Formula	System	Functional	Remark	Result
non-crystalline HfO2 with 6.7 surface OH groups per square nanometer	reaction O-H* + Hf(NMe2)4 → O-Hf(NMe2)3* + HNMe2 (Hf(NMe2)4 = tetrakis(dimethylamido)hafnium) at a full inhibitor layer of butylphosphonic acid (bound by BuPO3H2 + OH* → PC4H10O3* + H2O; 3.3 per nm²), less one molecule per cell,, 1.19 nm² cell	r2SCAN+rVV10	one patch of a glass that a learned potential made	Bader charge of the reacting O atom at the transition state -1.24 e; Bader charge of the reacting H atom at the transition state 0.56 e; Bader charge of the reacting Hf atom at the transition state 2.48 e; Bader charge of the reacting N atom at the transition state -1.24 e
non-crystalline Al2O3 with 7.2 surface OH groups per square nanometer	reaction C4H10O3P* + H* → C4H10 + HO3P* at a full inhibitor layer of butylphosphonic acid (bound by BuPO3H2 + OH* → PC4H10O3* + H2O; 5.4 per nm²), 1.11 nm² cell	r2SCAN+rVV10	one patch of a glass that a learned potential made; other bonds change too; the slab has a lower form	Bader charge of the reacting O atom at the transition state -1.46 e; Bader charge of the reacting H atom at the transition state 0.60 e; Bader charge of the reacting C atom at the transition state -0.34 e; Bader charge of the reacting P atom at the transition state 3.68 e
amorphous SiO2 with 4.1 OH per nm²	reaction Ru(tmm)(CO)3 → Ru(tmm)(CO)2* + CO (Ru(tmm)(CO)3 = tricarbonyl(trimethylenemethane)ruthenium) at a full inhibitor layer of benzotriazole (bound by benzotriazole + OH* → C6H4N3* + H2O; 2.1 per nm²), 1.45 nm² cell	r2SCAN+rVV10	an unconfirmed saddle; one patch of a glass that a learned potential made; the slab has a lower form	Bader charge of the reacting O atom at the transition state -1.48 e; Bader charge of the reacting Ru atom at the transition state 0.87 e; Bader charge of the reacting C atom at the transition state 1.16 e
non-crystalline Ta2O5 with 4.7 surface OH groups per square nanometer	reaction O-[C5H13O2Si]* + HfCl4 → O-HfCl3* + [C5H13O2Si]Cl at a full inhibitor layer of trimethoxy(propyl)silane (bound by Si(nPr)(OMe)3 + H* → SiC5H13O2* + CH4O; 1.6 per nm²), 1.27 nm² cell	r2SCAN+rVV10	one patch of a glass that a learned potential made; the slab has a lower form	Bader charge of the reacting O atom at the transition state -1.40 e; Bader charge of the reacting Si atom at the transition state 3.15 e; Bader charge of the reacting Hf atom at the transition state 2.54 e; Bader charge of the reacting Cl atom at the transition state -0.76 e
fluorinated monoclinic ZrO2(-111), with 18.0 F per nm²	etch step *ZrF5 + HCl(g) → *ZrF5-Cl + H (on 1 O) (HCl splitting its H-Cl bond), 1.33 nm² cell	r2SCAN+rVV10	the surface is metastable, as it has a lower form; charges from the smooth valence density	Bader charge of the reacting O atom at the transition state -1.34 e; Bader charge of the reacting Zr atom at the transition state 2.74 e; Bader charge of the reacting Cl atom at the transition state -0.54 e; Bader charge of the reacting H atom at the transition state 0.63 e
AlN(10-10), with one OH on each top Al and one H on each top N	etch step *Al + *OH + HF(g) → *Al-F + H2O(g) (HF turning OH into H2O), 0.93 nm² cell	r2SCAN+rVV10	the surface is metastable, as it has a lower form; charges from the smooth valence density	Bader charge of the reacting O atom at the transition state -1.46 e; Bader charge of the reacting F atom at the transition state -0.83 e; Bader charge of the reacting H atom at the transition state 0.70 e
OH-covered wurtzite CoO(0001) (5.7 bridging OH/nm²) as a model for the native oxide on Co	reaction Ru(tmm)(CO)3 → Ru(tmm)(CO)2* + CO (Ru(tmm)(CO)3 = tricarbonyl(trimethylenemethane)ruthenium), 1.40 nm² cell	r2SCAN+rVV10	-	Bader charge of the reacting O atom at the transition state -1.24 e; Bader charge of the reacting Ru atom at the transition state 0.84 e; Bader charge of the reacting C atom at the transition state 0.95 e
clean Ru(0001)	reaction [C5H6O2]H* + HfCp(NMe2)3 → [C5H6O2]Hf(C5H5)(NMe2)2* + HNMe2 (HfCp(NMe2)3 = (cyclopentadienyl)tris(dimethylamido)hafnium) at a full inhibitor layer of acetylacetone (enol) (bound by Hacac → C5H7O2* + ½ H2; 2.5 per nm²), 1.57 nm² cell	r2SCAN+rVV10	-	Bader charge of the reacting O atom at the transition state -1.17 e; Bader charge of the reacting H atom at the transition state 0.58 e; Bader charge of the reacting Hf atom at the transition state 2.36 e; Bader charge of the reacting N atom at the transition state -1.21 e